formula & theory & remark & result \\
\hline
a single W adatom on Mo(110) with Cr in a quarter of its top layer & transition-state theory on r2SCAN+rVV10 with PBEsol's prefactor & not checked against measurements; the added element's arrangement is assumed & hop frequency per pathway in the easiest direction at 25 °C 4e-05 s⁻¹; hop frequency per pathway in the easiest direction at 100 °C 0.087 s⁻¹; hop frequency per pathway in the easiest direction at 250 °C 560 s⁻¹; hop frequency per pathway in the easiest direction at 400 °C 73000 s⁻¹ \\
isolated Sb adatom on Pt(100) & transition-state theory on r2SCAN+rVV10 & this method missed its lab check on barriers & hop frequency per pathway in the easiest direction at 25 °C 5.7e-09 s⁻¹; hop frequency per pathway in the easiest direction at 100 °C 8.1e-05 s⁻¹; hop frequency per pathway in the easiest direction at 250 °C 4.4 s⁻¹; hop frequency per pathway in the easiest direction at 400 °C 1800 s⁻¹ \\
isolated Sn adatom on Pd(111) & transition-state theory on PBEsol & the same calculation in r2SCAN+rVV10 missed its lab check on barriers; only a scale, as the barrier is under 3 kT & hop frequency per pathway in the easiest direction at 400 °C 1.7e+11 s⁻¹ \\
single Co adatom on the Ta(110) surface whose outermost layer is one-quarter Cu & transition-state theory on RPBE with r2SCAN+rVV10's prefactor & not checked against measurements; the adatom is metastable, as it's lower once it enters or rearranges the surface; functionals disagree on its spin; the added element's arrangement is assumed & hop frequency per pathway in the easiest direction at 25 °C 1.1 s⁻¹; hop frequency per pathway in the easiest direction at 100 °C 390 s⁻¹; hop frequency per pathway in the easiest direction at 250 °C 310000 s⁻¹; hop frequency per pathway in the easiest direction at 400 °C 1.3e+07 s⁻¹ \\
isolated Ta adatom on Cu(111) under 1.5% biaxial compressive strain & transition-state theory on r2SCAN+rVV10 & not checked against measurements; only a scale, as the barrier is under 3 kT & hop frequency per pathway in the easiest direction at 25 °C 4.8e+11 s⁻¹; hop frequency per pathway in the easiest direction at 100 °C 6.2e+11 s⁻¹; hop frequency per pathway in the easiest direction at 250 °C 8.1e+11 s⁻¹; hop frequency per pathway in the easiest direction at 400 °C 9.4e+11 s⁻¹ \\